amorphous Si$_{2}$N$_{2}$O functionalized with NH$_{2}$ at 1.7/nm², OH at 3.4/nm² and NH at 3.4/nm², reaction O-H* + SiMe3(NMe2) → O-SiMe3* + HNMe2 (SiMe3(NMe2) = (dimethylamino)trimethylsilane), lateral cell area: 1.18 nm² by rev-vdW-DF2//r2SCAN+rVV10 (remark: not checked against measurements; its edge-sharing tetrahedra may be unusually reactive; one patch of a glass that a learned potential made; the slab has a lower form) → energy change of reaction from isolated reactants to adsorbed products -1.22 eV, ΔE, separated reactants → separated products -0.88 eV, energy required to desorb the gaseous product 0.34 eV
zinc-blende silicon carbide, Zn atom occupying a C lattice site (Zn$_{\mathrm{C}}$), net charge: +1, unpaired electrons: 3, free-carrier scattering omitted by r2SCAN + T-matrix and Boltzmann transport (remark: this method missed its lab check on dopants that give free carriers; the defect's scattering is probably a little low; leaves out scattering by the defect's spin or reorientation; may not be converged in the phonon mesh; rough, as it's largely extrapolated to long waves) → lattice thermal conductivity (LTC) with 1 × 10^21 defects/cm^3 at room temperature 82.1 W m-1 K-1